First-principles data

Compound, Symmetry, System, Functional, Remark, Result
indium phosphide (InP), -, "diffusion of interstitial magnesium, charge state +2", RPA+ on r2SCAN's orbitals, -, migration energy barrier for 3D percolation 1.00 eV
Ca6AuIn2, No. 136, "diffusion of interstitial calcium, path: the easiest", r2SCAN on a learned potential's paths, -, activation barrier for hopping 0.05 eV
Fr2KI3, No. 164, "vacancy-mediated potassium self-diffusion, ion charge: 1, path: the easiest", r2SCAN+rVV10 on a learned potential's paths, -, activation barrier for hopping 0.69 eV
ordered zincblende SiGe, -, "diffusion of interstitial bromine, charge state -1", RPA+ on HSE06's orbitals, The program warned of gap_may_close; not checked against measurements, migration energy barrier for 3D percolation 1.32 eV
3C-silicon carbide, -, "diffusion of interstitial argon, charge state 0", HSE, -, migration energy (E_m) for three-dimensional transport 1.71 eV
ZrSiO4, -, "F migration by the interstitial mechanism, zircon-type, charge +1", RPA+ on r2SCAN's orbitals, At the highest saddle the closed shell isn't the lowest electronic state; this method missed its lab check, migration energy along the [0 1 0] direction 1.83 eV
Ag3SbS4, No. 121, "vacancy-mediated silver self-diffusion, ion charge: 1, path: the easiest", HSE06 on a learned potential's paths, -, activation barrier for hopping 0.44 eV
bulk 2H-molybdenum disulfide, -, "diffusion of interstitial calcium, charge state +2", HSE, "r2SCAN's barrier changed by -0.28 eV from the smaller supercell to the larger, so it may not be converged in the cell's size", migration energy for two-dimensional diffusion in the (0 0 1) plane 1.47 eV
θ-alumina, -, "diffusion of interstitial hydrogen, charge state +1", r²SCAN, this method missed its lab check, migration energy along the [0 1 0] direction 0.32 eV
TiO2, I41/amd, "Cl migration by the vacancy mechanism, anatase, on O's site, paired with a vacancy of O, charge +3", r²SCAN, The r2SCAN search in 96 sites also met a path whose top is at only about 1.5 eV, migration energy (E_m) for three-dimensional transport 1.84 eV; maximum saddle-point energy of jumps in which the solute moves 1.31 eV
gallium phosphide (GaP), -, "diffusion of interstitial manganese, charge state +2, unpaired electrons: 5", RPA+ on HSE06's orbitals, -, migration energy barrier for 3D percolation 0.96 eV
AlAs, F-43m, "H migration by the interstitial mechanism, zinc-blende, charge -1", r²SCAN, -, migration energy (E_m) for three-dimensional transport 1.33 eV